{"compound": "carbon (C)", "space_group": "#227", "system": "Mg_C, charge +1, spin 3/2, about Td symmetry, nucleus: C with 4 C at 1.52 to 1.54 Å, 3.69 Å from the atom with the most spin, mean of 12 alike", "method": "r²SCAN on HSE06 geometries", "remark": "in a test radical the isotropic part was over 25% off the all-electron value", "isotropic ¹³C hyperfine coupling constant [MHz]": 2.09, "¹³C anisotropic hyperfine parameter b (A∥ = a + 2b) [MHz]": 0.63}
{"compound": "4H-silicon carbide", "system": "B_Si, 4H polytype, charge 0, spin 1/2, on the hexagonal site of Si, about Cs symmetry, nucleus: C with 4 Si at 1.88 to 1.89 Å, 2.96 Å from the atom with the most spin", "method": "r²SCAN on HSE06 geometries", "remark": "in a test radical the isotropic part was over 25% off the all-electron value", "isotropic ¹³C hyperfine coupling constant [MHz]": 13.6, "¹³C anisotropic hyperfine parameter b (A∥ = a + 2b) [MHz]": 4.70}